monolayer SnS in the SnS-type structure, relaxed from a polar initial structure; r²SCAN+rVV10 (remark: not checked against measurements); shortest Sn-S distance (Sn with 5 neighbors) 2.57 Å; longest Sn-S distance (Sn with 5 neighbors) 3.29 Å